{"formula": "Hf2ZrN2", "sg": "R-3m, no. 166", "xc": "DFT (r2SCAN)", "shear modulus [GPa]": 143, "Young's modulus [GPa]": 352}
{"formula": "HP-bismuth trioxide", "xc": "DFT (r2SCAN)", "shear modulus [GPa]": 33, "Young's modulus [GPa]": 78, "expt.": "Bi2O3 (β (tetragonal)): Young's modulus = 90 GPa (490 nm film on fused quartz, (021) oriented, nanoindentation)"}
{"formula": "B2 AuZn", "sg": "Pm-3m", "xc": "DFT (r2SCAN)", "shear modulus [GPa]": 23, "Young's modulus [GPa]": 64}
{"formula": "GdLuAcO3N", "sg": "Pnma", "xc": "DFT (r2SCAN)", "shear modulus [GPa]": 73, "Young's modulus [GPa]": 187}
{"formula": "In3Nb2O4", "sg": "P-3m1", "xc": "r2SCAN+rVV10", "shear modulus [GPa]": 57, "Young's modulus [GPa]": 147}
{"formula": "wurtzite InN", "sg": "P63mc", "xc": "DFT (r2SCAN)", "shear modulus [GPa]": 57, "Young's modulus [GPa]": 150}
{"formula": "Pt4CuAl", "sg": "P2/m, no. 10", "xc": "DFT (r2SCAN)", "shear modulus [GPa]": 75, "Young's modulus [GPa]": 202}
{"formula": "Fe2Co2Al7", "sg": "C2/m, no. 12", "xc": "DFT (r2SCAN)", "shear modulus [GPa]": 90, "Young's modulus [GPa]": 222}